compound	space group	system	method	remark	result	observed
Y4Zr2CN5	C2/m	-	DFT (PBEsol)	-	bulk modulus 191 GPa	-
Ag1 Cu2 Ir1	#10	-	DFT (PBEsol)	-	bulk modulus 198 GPa	-
Ag1 In2 Sn2	#164	-	DFT (PBEsol)	-	volume 25.7 Å³ per atom	-
B2 In1 N2 P1	#156	-	vdW-DF3-opt2	-	density of states within about 0.4 eV of the Fermi level 0.219 states/eV per atom	-
Mo2 Pt1 Ti1	#216	-	hybrid DFT (HSE06)	-	computed band gap 0.00 eV	-
O1 Ti6	#162	+2.4% axial strain in the [0001] direction	hybrid DFT (HSE06)	-	computed band gap 0.00 eV	-
Pt2 S2 Se3 Te3 Zr2	#8	-	r²SCAN+D3(BJ)	-	formation energy -0.85 eV per atom	-
RaPbTeO6	P312	-	DFT (r2SCAN)	doubtful	hole mass (harmonic mean over directions) 2.847 m_e	-
Ga1 H4 In1 K2	#38	-	DFT (PBEsol)	doubtful	mean electronic relative permittivity 6.114; long-wavelength refractive index (mean over directions) 2.473	-
Hf1 Pb8 Zr3	#8	-	vdW-DF-cx	doubtful: it includes the strain energy of another functional's geometry	energy of mixing from ZrPb2 and HfPb2 in the Cmcm structure 0.230 meV/atom	-
Se4 Sn2 Te2 Ti1	#12	-	rVV10	doubtful: it relaxed to a cell whose proportions differ from the given one's by over 8%	formation energy -0.47 eV per atom	-
Pt2GeSi	Fm-3m	on the lattice of Ru2GeSi	SCAN+rVV10	-	density of states within about 0.2 eV of the Fermi level 0.267 states/eV per atom; mean Fermi velocity 11.06 10⁵ m/s	-
L12 FePt3	-	+3% strain along the [110] axis, no transverse cell relaxation	hybrid DFT (HSE06)	not the ground state	density of states within about 0.2 eV of the Fermi level 0.340 states/eV per atom; spin polarisation near the Fermi level -24.08 %; largest spin moment on one atom 3.877 μB; energy relative to the unstrained cell 15.33 meV/atom; uniaxial stress, positive in tension 10.53 GPa	unstrained FePt3 (Cu3Au type, Pm-3m): ordered moment = 3.3 μB (for Fe, 0 K, saturation moment)
Au6 Nb2 Ta1	#166	-	DFT-LDA	-	volume 16.6 Å³ per atom	-
InPO4	I-4	-	MACE-MPA-0 (machine-learned potential)	without LO-TO splitting	highest zone-center phonon 970 cm⁻¹	-
Al4 Ga1 P3 Se3	#25	-	DFT (r2SCAN)	-	computed smallest direct gap 1.464 eV	-